amorphous phase of In-Ga-Zn-O with 1:2:1 cation stoichiometry, O atom (bonded to 2 Ga and 1 Zn; 3.79 Å from the defect) at an O vacancy (charge +2; the missing O was bonded to 1 In, 1 Ga and 1 Zn; nearest metals Zn at 2.5 Å, In at 2.8 Å, Ga at 2.9 Å, Ga at 3.2 Å and Zn at 3.3 Å)
functional: r²SCAN
remark: not checked against measurements; a learned potential made the glass; without the cell's charged background, about 0.2 eV higher per unit of positive charge; with the core hole its sign may differ
O 1s binding energy shift in the initial-state approximation, relative to the O mean in the pristine film: 0.02 eV
ΔEB(O 1s, initial state) with respect to the same site in the defect-free cell: -0.09 eV